{"compound": "Al₂Cu₂NiPtTi₂", "space_group": "P4̄m2", "method": "PBEsol", "lowest optical-branch frequency at the BZ center (negative for an imaginary mode) [cm^-1]": 68.04, "phonon-limited in-plane resistivity ρ_ab at 300 K [μΩ-cm]": 63.95, "phonon resistivity ρ_ph parallel to c at T = 300 K [μΩ-cm]": 66.22, "electron-phonon coupling constant λ": 0.362, "electronic mean free path at T = 300 K [nm]": 3.833}
{"compound": "rock-salt indium monotelluride", "system": "under uniaxial strain of -3% in the [111] direction, other dimensions fixed", "method": "HSE06", "lowest optical-branch frequency at the BZ center (negative for an imaginary mode) [cm^-1]": 87.23}
{"compound": "O₄Zn₂Zr", "space_group": "Imma", "method": "HISS", "lowest optical-branch frequency at the BZ center (negative for an imaginary mode) [cm^-1]": 49.10}
{"compound": "InAl4N5", "space_group": "R-3m", "system": "-0.8% biaxial strain in the (0001) plane", "method": "r2SCAN", "lowest optical-branch frequency at the BZ center (negative for an imaginary mode) [cm^-1]": 122.7, "average κ_L at 300 K [W m⁻¹ K⁻¹]": 21.17, "300 K lattice thermal conductivity (LTC) transverse to the c axis [W m⁻¹ K⁻¹]": 24.90, "lattice thermal conductivity parallel to c (300 K) [W m⁻¹ K⁻¹]": 13.72, "average κ_L at 300 K (isotopically pure) [W m⁻¹ K⁻¹]": 21.20}
{"compound": "Al₃AsNP", "space_group": "P3m1", "system": "at a pressure of 16 GPa", "method": "r2SCAN", "lowest optical-branch frequency at the BZ center (negative for an imaginary mode) [cm^-1]": 61.54}
{"compound": "HgO₆Ta₂", "space_group": "Imm2", "method": "PBEsol", "lowest optical-branch frequency at the BZ center (negative for an imaginary mode) [cm^-1]": 18.87, "mean electronic dielectric constant ε_∞": 6.402, "direction-averaged n(0)": 2.530}
{"compound": "rock-salt cadmium oxide", "system": "(001)-plane biaxial strain: +0.8%", "method": "r2SCAN", "lowest optical-branch frequency at the BZ center (negative for an imaginary mode) [cm^-1]": 241.9}
{"compound": "Sc₄Se₃Si", "space_group": "I4/mmm", "system": "-1% uniaxial deformation along [100]", "method": "PET-OMAD-S (machine-learned potential)", "lowest optical-branch frequency at the BZ center (negative for an imaginary mode) [cm^-1]": 91.38}
{"compound": "tin dioxide", "space_group": "P2₁/c", "method": "PET-OMat-S+D3(BJ) (machine-learned potential)", "lowest optical-branch frequency at the BZ center (negative for an imaginary mode) [cm^-1]": -65.13}
{"compound": "CdO₆PtSn₂", "space_group": "Cmmm", "system": "at a pressure of 1.5 GPa", "method": "PBEsol", "lowest optical-branch frequency at the BZ center (negative for an imaginary mode) [cm^-1]": 63.14}
{"compound": "ScAlSi2O7", "space_group": "C2", "method": "r2SCAN", "lowest optical-branch frequency at the BZ center (negative for an imaginary mode) [cm^-1]": 110.0, "mean electronic dielectric constant ε_∞": 3.185, "direction-averaged n(0)": 1.785}
{"compound": "ISeY", "space_group": "Pmmn", "system": "(001)-plane biaxial strain: -1%", "method": "HSE06+D3", "lowest optical-branch frequency at the BZ center (negative for an imaginary mode) [cm^-1]": 41.05}